Crystal	Space group	System	Theory	V/N [Å^3/atom]
TlAl2Ir3Mn3Ta3	Imm2	-1.5% biaxial strain in the (001) plane	r2SCAN	14.4
La3GeS2	Immm	-	r2SCAN	27.5
SnZrCa2N4	P2/m	at 4 GPa	PBEsol	12.7
Al2PSb	P3m1	+1% biaxial strain in the (0001) plane	SCAN0	24.7